Relaxed structures from a DFT study of Si on Ga's site at the As core of the Frank partial of vacancy type in GaAs (F-43m)

They can include metastable forms and reference structures, such as a clean host or a free molecule. Learned potentials proposed many of the starting structures, and made any amorphous part.

The defect in the dipole's cell (As308Ga307Si, net moment 1 μB), relaxed in r2SCAN:
616
Lattice="21.3215 -21.2769 -1.8854 20.0624 21.2769 1.9412 0 0 16.0337" pbc="T T T"
As 23.971 -11.876 0.05
Ga 26.29 -11.041 0.03
As 26.293 -8.582 0.033
Ga 28.541 -7.614 0.01
As 33.072 -7.452 0.034
Ga 7.869 -6.634 0.043
As 28.513 -5.206 0.023
Ga 24.013 -4.544 0.04
As 7.918 -4.165 0.033
Ga 30.558 -3.883 0.036
Ga 10.284 -3.612 -0.031
Ga 3.354 -2.959 0.03
As 24.105 -2.109 0.039
Ga 29.549 -1.699 0.038
Ga 26.37 -1.226 0.022
As 3.496 -0.474 0.042
As 37.709 -0.354 0.049
As 19.105 -18.343 0.09
Ga 21.493 -17.58 0.093
As 21.583 -15.117 0.072
Ga 23.941 -14.34 0.061
Ga 16.948 -14.102 0.076
As 17.003 -11.636 0.068
Ga 19.349 -10.948 0.063
Ga 12.432 -10.406 0.076
As 19.38 -8.497 0.061
As 12.447 -7.952 0.087
Ga 21.704 -7.756 0.051
Ga 14.815 -7.397 0.056
Ga 35.275 -6.259 0.053
As 21.712 -5.309 0.052
As 14.848 -4.964 0.055
Ga 17.192 -4.338 0.064
As 35.281 -3.734 0.05
Ga 37.639 -2.851 0.056
As 17.254 -1.914 0.09
Ga 19.571 -1.179 0.067
Ga 12.712 -0.631 0.052
As 12.719 1.75 0.767
Ga 9.466 7.575 1.801
As 7.36 6.183 1.939
As 14.096 7.635 1.911
As 9.535 10.032 1.878
As 16.308 11.023 1.949
Ga 11.686 11.337 1.915
Ga 27.461 -14.291 2.036
As 27.478 -11.788 2.04
Ga 29.688 -10.621 2.018
As 29.764 -8.159 2.033
Ga 25.154 -7.767 2.04
Ga 31.893 -6.782 2.043
As 25.153 -5.315 2.042
Ga 27.413 -4.386 2.027
As 31.892 -4.273 2.041
As 4.501 -3.842 2.033
Ga 6.888 -3.173 2.044
Ga 34.056 -2.933 2.048
As 27.73 -1.954 2.031
Ga 23 -1.249 2.048
As 7.155 -0.67 2.036
As 34.067 -0.304 2.041
Ga 4.807 0.311 2.026
Ga 31.877 0.995 2.031
As 22.993 1.179 2.048
Ga 25.303 1.954 2.034
Ga 18.545 2.114 2.045
As 4.971 2.814 2.007
As 32.158 3.477 2.022
Ga 7.379 3.608 2.01
Ga 34.543 4.031 2.023
As 25.305 4.36 2.025
Ga 27.651 4.927 2.021
Ga 20.844 5.312 2.029
As 34.653 6.518 2.012
As 27.727 7.36 2.006
As 20.85 7.748 1.996
Ga 30.106 7.862 2.008
Ga 23.166 8.484 1.998
Ga 16.334 8.581 1.968
As 30.127 10.318 1.999
As 23.191 10.926 1.984
Ga 25.532 11.607 1.989
Ga 18.613 11.864 1.966
As 25.567 14.053 1.978
As 18.638 14.32 1.955
Ga 20.978 15.103 1.967
As 21.045 17.562 1.958
As 22.68 -18.408 2.1
Ga 17.938 -17.491 2.093
As 25.12 -15.151 2.067
As 18.064 -15.012 2.08
Ga 20.425 -14.278 2.077
As 20.481 -11.813 2.067
As 13.549 -11.337 2.07
Ga 22.818 -11.046 2.056
Ga 15.901 -10.718 2.072
As 22.843 -8.587 2.053
As 15.924 -8.267 2.072
As 8.96 -7.57 2.053
Ga 18.27 -7.623 2.066
Ga 11.309 -6.969 2.062
As 18.296 -5.184 2.07
As 11.324 -4.486 2.067
Ga 20.612 -4.457 2.058
Ga 13.73 -4.121 2.058
As 20.693 -2.018 2.062
As 13.691 -1.721 2.059
Ga 16.059 -1.078 2.053
Ga 38.95 0.454 2.05
As 16.247 1.347 2.056
As 18.553 4.535 2.055
Ga 13.971 5.243 2.159
As 11.552 4.759 2.522
As 12.754 1.5 3.342
As 10.849 6.889 3.672
Ga 12.903 8.271 3.902
As 12.898 10.706 3.921
As 15.15 14.249 3.944
As 17.503 17.598 3.948
As 19.967 20.875 3.947
Ga 26.279 -11.041 4.045
As 26.285 -8.58 4.047
As 12.45 -7.938 4.043
Ga 28.517 -7.583 4.029
As 33.079 -7.47 4.042
As 28.5 -5.184 4.039
Ga 24.015 -4.545 4.049
Ga 30.557 -3.881 4.043
As 35.282 -3.736 4.049
Ga 3.352 -2.962 4.028
As 17.234 -1.881 4.05
Ga 29.547 -1.697 4.021
Ga 19.556 -1.165 4.05
Ga 26.371 -1.233 4.046
As 3.493 -0.478 4.002
Ga 1.157 0.395 3.996
As 30.536 0.501 4.04
Ga 35.36 0.516 4.037
As 26.398 1.149 4.048
Ga 21.854 2.022 4.044
Ga 15.016 2.134 4.035
As 8.555 2.609 4.04
As 35.618 3.048 4.032
Ga 3.751 3.648 3.993
As 28.738 4.116 4.045
As 21.919 4.455 4.041
Ga 31.126 4.478 4.039
Ga 24.227 5.194 4.045
As 31.212 6.936 4.018
Ga 33.576 7.48 4.019
As 24.274 7.623 4.003
As 17.44 7.786 3.993
Ga 26.614 8.276 3.989
Ga 19.738 8.59 4.002
As 26.644 10.709 3.987
As 19.75 11.036 3.978
Ga 29.019 11.248 3.999
Ga 15.133 11.771 3.953
Ga 22.077 11.797 3.985
As 22.12 14.251 3.974
Ga 24.473 14.965 3.984
Ga 17.467 15.129 3.957
Ga 19.871 18.398 3.957
As 19.108 -18.344 4.101
Ga 21.495 -17.584 4.105
As 21.582 -15.12 4.085
Ga 23.94 -14.344 4.075
Ga 16.946 -14.107 4.082
As 23.964 -11.878 4.063
As 17.003 -11.641 4.073
Ga 19.348 -10.949 4.072
Ga 12.438 -10.393 4.059
As 19.381 -8.498 4.069
Ga 21.705 -7.756 4.059
Ga 14.813 -7.37 4.08
Ga 7.864 -6.642 4.06
Ga 35.277 -6.263 4.058
As 21.713 -5.31 4.061
As 14.836 -4.93 4.087
Ga 17.181 -4.31 4.065
As 7.904 -4.174 4.064
Ga 37.639 -2.851 4.063
As 24.104 -2.11 4.054
Ga 12.699 -0.78 4.124
As 37.709 -0.354 4.053
Ga 8.235 0.107 4.147
As 19.546 1.267 4.085
As 15.178 4.517 4.106
Ga 17.439 5.357 4.056
Ga 10.27 -3.645 4.171
Ga 11.03 3.1 4.232
As 10.347 -1.225 4.808
Ga 28.613 1.826 4.802
Ga 9.557 7.332 5.799
As 9.602 9.88 5.836
As 7.349 6.145 5.902
As 13.994 7.529 5.945
Ga 11.69 11.31 5.924
Ga 27.496 -14.313 6.049
As 27.492 -11.805 6.037
Ga 29.72 -10.667 5.961
As 29.776 -8.189 6.006
Ga 31.896 -6.787 6.04
Ga 27.412 -4.377 6.047
As 31.892 -4.272 6.046
As 4.468 -3.854 6.041
As 27.747 -1.949 6.047
As 34.127 -0.336 6.049
Ga 4.663 0.333 6.028
Ga 31.935 0.873 6.041
As 22.934 1.17 6.048
Ga 25.218 1.914 6.038
As 4.953 2.817 5.996
As 32.155 3.412 6.03
Ga 7.376 3.599 6.016
Ga 34.528 4.022 6.034
As 25.344 4.342 6.03
Ga 27.675 5.061 6.026
Ga 20.813 5.298 6.046
As 34.65 6.51 6.025
As 27.712 7.458 6.013
As 20.86 7.738 6.001
Ga 30.109 7.883 6.015
Ga 16.247 8.52 5.988
Ga 23.172 8.483 6.005
As 30.134 10.336 6.007
As 23.191 10.923 5.991
As 16.284 10.982 5.965
Ga 25.536 11.586 5.997
Ga 18.592 11.845 5.978
As 25.565 14.037 5.99
As 18.628 14.307 5.965
Ga 20.97 15.096 5.973
As 21.041 17.557 5.963
As 22.692 -18.407 6.113
Ga 17.936 -17.49 6.101
As 25.138 -15.151 6.076
As 18.061 -15.01 6.089
Ga 20.421 -14.276 6.086
As 20.478 -11.81 6.077
As 13.539 -11.316 6.076
Ga 22.814 -11.043 6.067
Ga 15.899 -10.729 6.076
As 22.841 -8.583 6.064
As 15.925 -8.283 6.072
Ga 25.151 -7.761 6.052
As 8.974 -7.578 6.063
Ga 18.266 -7.619 6.07
Ga 11.358 -7.094 6.075
As 25.153 -5.31 6.054
As 18.285 -5.179 6.068
As 11.408 -4.667 6.08
Ga 20.602 -4.457 6.063
Ga 13.74 -4.011 6.094
Ga 6.834 -3.173 6.059
Ga 34.072 -2.952 6.055
As 20.654 -2.021 6.064
As 13.85 -1.565 6.13
Ga 22.968 -1.257 6.053
Ga 16.196 -1.031 6.085
As 6.918 -0.648 6.08
Ga 38.958 0.451 6.06
As 16.056 1.371 6.128
Ga 18.386 2.117 6.081
As 18.513 4.54 6.077
Ga 13.887 5.082 6.088
As 12.111 3.424 6.373
As 10.371 -1.187 7.337
Ga 28.611 1.828 7.275
As 10.712 6.867 7.85
Ga 12.823 8.215 7.939
As 12.879 10.672 7.937
Ga 26.291 -11.041 8.045
As 26.293 -8.582 8.049
Ga 28.541 -7.614 8.025
As 28.514 -5.206 8.039
As 7.913 -4.171 8.05
Ga 10.276 -3.617 7.98
Ga 3.354 -2.958 8.047
Ga 26.364 -1.226 8.039
Ga 8.311 0.208 7.967
Ga 1.16 0.396 8.035
As 30.533 0.501 8.039
As 26.393 1.155 8.033
As 8.587 2.817 8.038
As 35.618 3.046 8.038
Ga 3.772 3.648 8.004
As 28.737 4.123 8.014
As 21.925 4.452 8.043
Ga 31.126 4.48 8.018
Ga 24.23 5.193 8.017
As 31.212 6.938 8.018
Ga 33.573 7.494 8.023
As 24.272 7.622 8.015
As 17.448 7.783 7.987
Ga 26.612 8.273 8.034
Ga 19.742 8.587 7.995
As 26.641 10.705 8.013
As 19.751 11.032 7.983
Ga 29.013 11.245 8.011
Ga 15.111 11.765 7.959
Ga 22.075 11.793 7.991
As 15.145 14.249 7.953
As 22.112 14.246 7.981
Ga 24.461 14.956 7.987
Ga 17.464 15.131 7.965
As 17.505 17.601 7.956
Ga 19.878 18.402 7.966
As 19.991 20.879 7.957
As 19.106 -18.343 8.107
Ga 21.493 -17.58 8.109
As 21.583 -15.117 8.088
Ga 23.941 -14.34 8.077
Ga 16.948 -14.101 8.092
As 23.971 -11.876 8.066
As 17.003 -11.635 8.084
Ga 19.347 -10.943 8.079
Ga 12.432 -10.405 8.093
As 19.377 -8.49 8.076
As 12.447 -7.951 8.103
Ga 21.701 -7.752 8.068
As 33.074 -7.457 8.052
Ga 14.813 -7.391 8.071
Ga 7.866 -6.639 8.06
Ga 35.275 -6.261 8.071
As 21.707 -5.305 8.067
As 14.846 -4.958 8.07
Ga 24.009 -4.541 8.057
Ga 17.189 -4.324 8.081
Ga 30.559 -3.883 8.051
As 35.282 -3.735 8.068
Ga 37.639 -2.851 8.073
As 24.098 -2.106 8.054
As 17.241 -1.903 8.104
Ga 29.548 -1.699 8.053
Ga 19.556 -1.17 8.084
Ga 12.688 -0.594 8.097
As 3.496 -0.474 8.059
As 37.709 -0.355 8.066
Ga 35.36 0.515 8.061
As 19.561 1.261 8.056
Ga 21.861 2.019 8.058
Ga 10.7 4.362 8.137
As 15.11 4.523 8.125
Ga 17.384 5.356 8.082
Ga 14.949 2.123 8.239
As 12.592 1.741 8.873
Ga 9.478 7.564 9.813
As 14.09 7.656 9.943
As 9.539 10.024 9.893
Ga 11.689 11.331 9.934
Ga 27.461 -14.292 10.05
Ga 29.689 -10.622 10.03
As 29.764 -8.16 10.047
Ga 27.412 -4.386 10.042
As 4.502 -3.84 10.05
As 27.728 -1.954 10.045
As 7.164 -0.667 10.049
Ga 4.811 0.312 10.041
Ga 31.877 0.995 10.047
As 4.972 2.814 10.025
As 32.158 3.477 10.038
Ga 7.38 3.607 10.029
Ga 34.543 4.032 10.04
As 25.304 4.36 10.04
Ga 27.65 4.927 10.038
Ga 20.828 5.308 10.043
As 7.365 6.181 9.954
As 34.653 6.519 10.029
As 27.726 7.359 10.023
As 20.847 7.745 10.011
Ga 30.106 7.861 10.025
Ga 23.162 8.482 10.015
Ga 16.332 8.587 9.982
As 30.127 10.317 10.016
As 23.189 10.924 10
As 16.308 11.027 9.968
Ga 25.53 11.604 10.006
Ga 18.613 11.867 9.983
As 25.564 14.051 9.995
As 18.638 14.322 9.973
Ga 20.978 15.104 9.984
As 21.045 17.563 9.975
As 22.68 -18.409 10.117
Ga 17.939 -17.491 10.11
As 25.12 -15.151 10.083
As 18.064 -15.011 10.096
Ga 20.425 -14.277 10.093
As 20.48 -11.811 10.082
As 27.478 -11.789 10.055
As 13.549 -11.336 10.086
Ga 22.818 -11.045 10.072
Ga 15.901 -10.717 10.088
As 22.843 -8.586 10.068
As 15.924 -8.266 10.086
Ga 25.153 -7.766 10.055
As 8.959 -7.572 10.069
Ga 18.268 -7.616 10.084
Ga 11.308 -6.968 10.077
Ga 31.894 -6.783 10.058
As 25.152 -5.314 10.057
As 18.291 -5.175 10.089
As 11.322 -4.486 10.081
Ga 20.608 -4.452 10.075
As 31.892 -4.274 10.056
Ga 13.728 -4.119 10.074
Ga 6.89 -3.173 10.058
Ga 34.056 -2.933 10.065
As 20.686 -2.014 10.077
As 13.701 -1.722 10.075
Ga 22.994 -1.247 10.065
Ga 16.073 -1.073 10.096
As 34.067 -0.304 10.057
Ga 38.951 0.454 10.067
As 22.983 1.18 10.064
As 16.248 1.319 10.13
Ga 25.295 1.953 10.05
Ga 18.515 2.1 10.081
As 18.539 4.527 10.06
Ga 13.977 5.263 10.145
As 11.561 4.747 10.545
As 12.729 1.489 11.397
As 10.849 6.879 11.695
Ga 12.897 8.27 11.932
As 12.896 10.705 11.948
Ga 28.517 -7.583 12.043
Ga 3.353 -2.962 12.046
Ga 29.546 -1.697 12.036
As 3.497 -0.478 12.018
Ga 1.16 0.395 12.012
Ga 15.001 2.136 12.047
As 35.618 3.048 12.048
Ga 3.751 3.647 12.01
As 31.213 6.937 12.035
Ga 33.577 7.481 12.036
As 24.274 7.622 12.019
As 17.439 7.784 12.007
Ga 26.614 8.276 12.005
Ga 19.736 8.589 12.016
As 26.643 10.708 12.004
As 19.749 11.036 11.994
Ga 29.018 11.246 12.015
Ga 15.132 11.77 11.972
Ga 22.076 11.797 12.001
As 15.15 14.248 11.963
As 22.12 14.252 11.991
Ga 24.473 14.966 12.001
Ga 17.467 15.128 11.975
As 17.503 17.597 11.966
Ga 19.871 18.398 11.974
As 19.967 20.875 11.965
As 19.107 -18.344 12.118
Ga 21.495 -17.584 12.121
As 21.582 -15.119 12.1
Ga 23.94 -14.344 12.09
Ga 16.946 -14.107 12.098
As 23.964 -11.878 12.078
As 17.003 -11.641 12.089
Ga 26.279 -11.041 12.06
Ga 19.349 -10.95 12.087
Ga 12.438 -10.393 12.075
As 26.285 -8.58 12.062
As 19.381 -8.498 12.083
As 12.449 -7.938 12.059
Ga 21.705 -7.756 12.075
As 33.077 -7.465 12.061
Ga 14.814 -7.375 12.095
Ga 7.863 -6.644 12.075
Ga 35.276 -6.262 12.075
As 21.713 -5.31 12.075
As 28.5 -5.184 12.054
As 14.839 -4.938 12.099
Ga 24.015 -4.545 12.065
Ga 17.184 -4.314 12.097
As 7.902 -4.176 12.079
Ga 30.556 -3.881 12.057
As 35.282 -3.735 12.067
Ga 37.639 -2.85 12.08
As 24.105 -2.111 12.068
As 17.24 -1.886 12.09
Ga 19.56 -1.167 12.074
Ga 26.372 -1.232 12.062
Ga 12.69 -0.801 12.129
As 37.709 -0.353 12.07
As 30.538 0.5 12.056
Ga 35.36 0.517 12.053
As 26.401 1.149 12.061
As 19.552 1.265 12.112
Ga 21.858 2.022 12.071
As 8.553 2.611 12.063
As 28.739 4.117 12.061
As 15.17 4.519 12.107
As 21.918 4.454 12.053
Ga 31.127 4.479 12.055
Ga 24.227 5.194 12.06
Ga 17.435 5.354 12.059
Ga 10.269 -3.65 12.187
Ga 8.241 0.108 12.164
Ga 11.027 3.09 12.261
As 10.347 -1.234 12.83
Ga 28.616 1.827 12.817
Ga 9.548 7.34 13.806
As 7.345 6.147 13.919
As 9.598 9.886 13.853
Ga 11.686 11.316 13.944
Ga 29.716 -10.664 13.977
As 29.774 -8.185 14.023
Ga 4.667 0.332 14.045
As 4.953 2.817 14.015
As 32.155 3.412 14.047
Ga 7.373 3.602 14.035
As 25.346 4.342 14.045
Ga 27.676 5.062 14.043
As 34.65 6.51 14.042
As 14 7.522 13.975
As 27.713 7.459 14.03
As 20.86 7.738 14.016
Ga 30.109 7.883 14.032
Ga 16.251 8.518 14.002
Ga 23.174 8.483 14.022
As 30.134 10.336 14.024
As 23.191 10.922 14.007
As 16.285 10.98 13.984
Ga 25.535 11.585 14.014
Ga 18.593 11.844 13.995
As 25.564 14.036 14.007
As 18.628 14.306 13.983
Ga 20.97 15.095 13.991
As 21.042 17.557 13.98
As 22.691 -18.407 14.13
Ga 17.936 -17.49 14.118
As 25.136 -15.151 14.093
As 18.061 -15.01 14.106
Ga 20.421 -14.276 14.102
Ga 27.493 -14.311 14.066
As 20.479 -11.811 14.093
As 27.489 -11.803 14.054
As 13.538 -11.316 14.093
Ga 22.815 -11.044 14.083
Ga 15.899 -10.732 14.094
As 22.842 -8.584 14.08
As 15.925 -8.286 14.089
Ga 25.152 -7.762 14.068
As 8.974 -7.578 14.079
Ga 18.268 -7.628 14.089
Ga 11.357 -7.095 14.092
Ga 31.893 -6.782 14.057
As 25.154 -5.311 14.07
As 18.292 -5.191 14.09
As 11.408 -4.668 14.099
Ga 20.607 -4.463 14.081
Ga 27.413 -4.378 14.063
As 31.89 -4.268 14.063
Ga 13.744 -4.033 14.106
As 4.468 -3.855 14.058
Ga 6.835 -3.174 14.074
Ga 34.071 -2.95 14.072
As 20.664 -2.027 14.081
As 27.749 -1.95 14.063
As 13.855 -1.588 14.127
Ga 22.977 -1.26 14.071
Ga 16.193 -1.043 14.125
As 6.921 -0.651 14.096
As 34.128 -0.335 14.066
Ga 38.959 0.452 14.076
Ga 31.937 0.873 14.057
As 22.949 1.167 14.065
Ga 25.229 1.913 14.055
Ga 18.418 2.125 14.114
Ga 34.528 4.022 14.051
As 18.52 4.543 14.082
Ga 13.885 5.073 14.084
Ga 20.824 5.299 14.06
As 16.051 1.39 14.188
As 12.098 3.447 14.411
Ga 28.616 1.828 15.29
As 10.377 -1.178 15.366
As 10.696 6.896 15.865
Ga 8.303 0.215 15.991
Ga 3.77 3.648 16.021
As 28.737 4.123 16.03
Ga 31.127 4.48 16.035
Ga 24.236 5.194 16.033
As 31.212 6.938 16.035
Ga 33.573 7.494 16.04
As 24.273 7.623 16.032
As 17.442 7.77 16.004
Ga 12.82 8.221 15.957
Ga 19.742 8.578 16.012
As 12.879 10.675 15.955
As 26.641 10.705 16.03
As 19.747 11.025 16
Ga 29.013 11.245 16.028
Ga 15.111 11.766 15.976
Ga 22.073 11.789 16.008
As 15.145 14.25 15.97
As 22.11 14.243 15.998
Ga 24.46 14.954 16.005
Ga 17.465 15.131 15.982
As 17.506 17.601 15.973
Ga 19.878 18.402 15.983
As 19.992 20.879 15.973
Ga 1.16 0.396 16.051
As 30.536 0.501 16.056
Ga 35.361 0.515 16.078
As 26.4 1.154 16.051
As 19.587 1.253 16.071
Ga 21.885 2.02 16.073
As 8.594 2.83 16.055
As 35.618 3.046 16.055
As 15.121 4.492 16.15
As 21.931 4.453 16.059
Ga 17.42 5.342 16.1
Ga 26.614 8.274 16.051
Si 15.019 2.148 16.243
Ga 10.673 4.415 16.152
